Calculations on interstitial O near the SiO₂/4H-SiC interfaces on both polar faces (5.0 Å into the amorphous SiO₂ from interface 2, the C face, (0001̄), of 4H-SiC against SiO₂, bonded to 2 Si at charge 0, bonded to 2 Si at charge -2) with HSE06 hybrid DFT (remark: one site in one model) yield an integrated spin density in charge state 0 of 0.00 μ_B, a closest-neighbor bond length of the O atom, to Si, charge state 0 of 1.600 Å and a q_IAO(O), charge state 0 of -0.92 e.